Crystal	Space group	Case	Theory	Result
triclinic AsBaF₇	P1̄	hole-type charge carriers	HSE06 + spin-orbit coupling	Seebeck coefficient at 600 K (doping 1e+18 per cm³) 735 μV/K; Seebeck coefficient at 600 K (doping 1e+19 per cm³) 536 μV/K; Seebeck coefficient at 600 K (doping 1e+20 per cm³) 336 μV/K; Seebeck coefficient at 600 K (doping 1e+21 per cm³) 124 μV/K
BaCaZnTe3	Cmcm	-	r2SCAN + spin-orbit coupling	undoped conductivity over relaxation time (900 K) 0.00064 ×10¹⁸ per Ω m s